| Formula | Space group | System | Method | Average O–Al bond length over 3 bonds to the defect O [Å] | Average Si–N bond length over 3 bonds to the defect Si [Å] |
|---|---|---|---|---|---|
| wurtzite AlN | P6₃mc, #186 | oxygen-silicon pair (O_N–Si_Al), Cs-symmetric defect, net charge 0 | HSE06 at r²SCAN's lattice | 1.795 | 1.848 |